compound & symmetry & system & functional & remark & result \\
\hline
nitrogen substituting for oxygen in amorphous InGaZnO$_4$ generated with a cooling rate of 3 K/ps & - & at an O site originally bonded to Zn at 1.96 Å, Ga at 2.02 Å, In at 2.19 Å, In at 2.26 Å, Fermi level at the conduction band minimum, against ½N2 and ½O2 & DFT-HSE06 & a learned potential made the glass; not checked against measurements, and a related check on crystals missed; one site in one model & formation energy of the defect in the +1 charge state 5.56 eV; formation energy of the defect in the -1 charge state 3.70 eV \\
CH$_3$CH(CH$_3$)NCCH$_2$(ads) → CH$_3$CH(CH$_3$)N(ads) + CH$_2$C(ads) on mixed-terminated (Al/Ni) NiAl(110) & - & - & harmonic transition-state theory on rev-vdW-DF2 & this method missed its lab check on barriers & log10(k$_1$/s⁻¹), forward step, T = 200 °C 2.6; log10(k$_1$/s⁻¹), forward step, T = 300 °C 4.4; log10(k$_1$/s⁻¹), forward step, T = 400 °C 5.7; log10 k$_b$ (s⁻¹ per site, unit coverages) at 300 °C 1.7; log₁₀ of the surface reaction probability per collision from the gas phase at 300 °C 0.0 \\
SiI$_4$* → SiI$_3$* + I* on the Si/Ti-terminated C54-TiSi$_2$(131) surface (lattice parameters a < b < c) & - & - & harmonic transition-state theory on rev-vdW-DF2 & this method missed its lab check on barriers; it probably has a faster way to split; no saddle, as the path falls straight to the products; a reactant or product has no intact minimum & log10 k$_b$ (s⁻¹ per site, unit coverages) at 300 °C 0.7 \\
Si-terminated bare CoSi$_2$(111) surface (outermost trilayer Si-Co-Si) & - & surface Co atom (bonded to H and 7 Si; 0.5 Å below the adsorbate-free surface's top heavy atom) beside reacted SiH3(NMe2) (split into C2H8NSi (on Co and Si) and H (on Co and Si)), coverage 0.91 per nm² & r2SCAN on r2SCAN+rVV10 geometries & other products may be lower & ground-state partial charge on Co from Bader analysis -0.91 e; Bader charge on Co in the core-hole state, including the charge of the hole -0.65 e \\
HF-induced Si–N bond scission at the SiF$_2$-NH unit of the silicon nitride model ring SiF$_2$NH(SiH$_2$NH)$_2$ in water & - & 3 further explicit waters, etchant at 1 mol/L, associative path & PBE0-D3(BJ)/SMD//B3LYP-D4 & this method missed its lab check; ωB97M-V's Si-N barriers are far below those from measured etch rates & Gibbs free energy barrier at 25 °C (largest rise from the reactants or any preceding minimum) 54.6 kJ mol⁻¹; log10 of the pseudo-first-order Eyring rate constant per bond in s⁻¹ at 25 °C and 1 mol/L etchant 3.2 \\
otherwise H-terminated GaN(0001) with one Si atom substituted at the nearest equivalent top-layer site not bonded to the reaction site & - & reaction CH3* + H* → CH4(g) (recombinative desorption) at two neighbouring top atoms (Ga-CH3 and Ga-H), H on three top atoms in four, 1.05 nm² cell & rev-vdW-DF2//r2SCAN+rVV10 & r2SCAN+rVV10 missed its lab check on barriers & forward activation energy 2.49 eV; reverse reaction barrier relative to the adsorbed product state 0.59 eV \\
gaseous ReS & - & name: rhenium monosulfide & binary-encounter-Bethe (BEB) theory on Hartree-Fock orbitals with an ωB97M-V threshold & not checked against measurements; Hartree-Fock's electronic state may differ from DFT's; a ground state's spin is unsure & maximum total electron-impact ionization cross section 9.90 Å²; peak position of the electron-impact ionization cross section 58 eV \\
amorphous MoO3 with 4.1 OH per nm² (a model of molybdenum's native oxide) & - & reaction SiMe2(NMe2)2 → SiMe2(NMe2)* + NMe2* (SiMe2(NMe2)2 = bis(dimethylamino)dimethylsilane), 1.46 nm² cell & r2SCAN+rVV10 & one patch of a glass that a learned potential made & length of the new Si-O bond in the product 1.70 angstrom; length of the new N-Mo bond in the product 1.96 angstrom \\
an isolated pair of neutral Al and Fe atoms & - & lowest electronic state found, relative to the separate atoms & scalar-relativistic MP2 & not checked against measurements & interaction potential at an internuclear distance of 1 Å 54.92 eV; interaction potential at an internuclear distance of 1.5 Å 6.353 eV; interaction potential at an internuclear distance of 1.6 Å 3.487 eV; interaction potential at an internuclear distance of 2 Å -0.025 eV; interaction potential at an internuclear distance of 2.2 Å -0.483 eV \\
gas-phase dissociative electron attachment e⁻ + MoCl4(NMe2) → MoCl4 + NMe2⁻ & - & - & PBE0-D3(BJ)//ωB97X-D3(BJ) & not checked against measurements & 0 K thermochemical threshold energy 1.32 eV \\
gas-phase reaction cyclo[C(CH3)(SiI3)CHCHCHCH] → cyclo[C(CH2)CHCHCHCH] + SiHI3 & - & - & optB88-vdW//PBE0-D3(BJ) & not checked against measurements & molar enthalpy of reaction at 298 K 121.6 kJ mol⁻¹ \\
Si(SiH$_3$)(SnH$_3$)(OH)-SiH$_3$ in an aqueous medium & - & before any attack on the bond shown by the dash & ωB97M-V/SMD//B3LYP-D4 & - & Si-Si WBO (bond to leaving group) 0.96; IAO-derived charge of the silicon center 0.45 e; IAO partial charge of the leaving silicon atom 0.36 e; highest occupied MO energy -8.890 eV; E$_{LUMO}$ (possibly a diffuse state) 0.671 eV \\
α-Al2O3 & R-3c & F on O's site next to interstitial H, in its lowest form at each charge & DFT-HSE06 & not checked against measurements & ε(0/-2) − E$_{VBM}$ at ΔV/V = -1.5% (hydrostatic) 7.859 eV; ε(0/-2) − E$_{VBM}$ at ΔV/V = +1.5% (hydrostatic) 7.638 eV; Fermi level above E$_V$ at which the stable charge state changes between 0 and -2, for the lowest-energy defect orientation at -1% strain under uniaxial stress along [100] 7.751 eV; Fermi level above E$_V$ at which the stable charge state changes between 0 and -2, for the lowest-energy defect orientation at +1% strain under uniaxial stress along [100] 7.633 eV \\
amorphous SiO$_2$ bearing 4.1 OH groups per square nanometer & - & Al atom (in C3H7AlO; bonded to O, and to 3 O of the surface) of the adsorbed product of the step O-H* + O-AlMe(OiPr)* → (O)2Al(OiPr)* + CH4 (earlier: AlMe2(OiPr) monomer binds at O-H and loses Me as CH4), coverage 0.69 per nm² & r2SCAN+rVV10 & one small patch, and a learned potential made the glass; the surface is metastable, as it has a lower form; the product may have lower forms & bond distance R(Al–O) 1.71 angstrom; shortest Al(adsorbate)–O(surface) bond length 1.70 angstrom; largest Al(adsorbate)–O(surface) bond distance 1.94 angstrom; perpendicular height above the outermost heavy atom of the adsorbate-free substrate 0.2 angstrom \\
a-InGaZnO (In:Ga:Zn = 2:1:1) & - & O atom (bonded to 1 Ga and 2 Zn; 2.37 Å from the defect) at interstitial H (charge -1; as H on metal; nearest metals In at 1.7 Å, Zn at 2.3 Å, Ga at 3.0 Å, In at 3.4 Å and In at 3.4 Å) & DFT-r2SCAN & not checked against measurements; a learned potential made the glass; usually not the lowest form at this charge; without the cell's charged background, about 0.2 eV higher per unit of positive charge; with the core hole its sign may differ & O 1s XPS binding energy shift (initial-state approximation) referenced to the mean of all O sites in the defect-free film 0.01 eV; O 1s binding energy shift without final-state effects, relative to the same atom in the absence of the defect -0.17 eV \\
missing O atom with H added, near the boundary of amorphous HfO$_2$ on amorphous In$_3$GaZn$_2$O$_8$ & - & 5.1 Å into the amorphous HfO2 from interface 1 & DFT-HSE06 & one site in one model & total spin magnetisation in charge state +1 0.00 Bohr magnetons; nearest-neighbour distance of the H atom (H–Hf), q = +1 1.957 angstrom; Q(H) from IAO analysis, charge state +1 -0.34 e \\